DFT results

crystal, space group, system, expt., theory, remark, result
SnSSe, P3m1, (0001) in-plane biaxial strain of +1.6%, -, SevenNet-0+D3(BJ) (machine-learned potential), -, energy relative to the unstrained structure 3.948 meV atom⁻¹; mean in-plane stress (negative in compression) 1.649 GPa
CuInSe2 (copper indium diselenide), P3m1, (0001) in-plane biaxial strain of +2%, "CuInSe2 (phase not stated): band gap = 1.04 eV (direct, p-type)", SCAN, -, theoretical band gap 0.00 eV
LiMg2Pt, Fm-3m, (001) in-plane biaxial strain of +1%, -, PET-OMAD-S (machine-learned potential), -, energy relative to the unstrained structure 0.808 meV atom⁻¹; mean in-plane stress (negative in compression) 0.812 GPa
Sn5Pb7Si4, P3m1, -, -, PET-OMAD-S (machine-learned potential), -, cell volume per atom 33.2 A^3/atom
LaAgSeTe, R3m, at 4 GPa, -, HSE06@PBE, "doubtful: the cells may differ in a second way, such as a distortion that only some of them made, so their differences needn't come from the stated change", theoretical minimum direct band gap 2.212 eV
PbZnSSe, R3m, -, -, HSE06@PBE, -, theoretical minimum direct band gap 2.111 eV
ordered W0.5Mo0.5N, P-3m1, (10-10) in-plane biaxial strain of +2%, -, revPBE, -, electronic density of states near the Fermi level (within about 0.2 eV) 0.469 states/eV per atom; average electron speed at the Fermi level 7.020 10⁵ m/s
HfSi4C3Ge2, R3m, -, -, r2SCAN+rVV10, -, density 5.620 g/cc; mean nearest-neighbor separation 2.089 Å; unit cell dimension a 3.059 Å; c-axis lattice parameter 51.63 Å; average distance from the Hf site to its first coordination shell 2.166 Å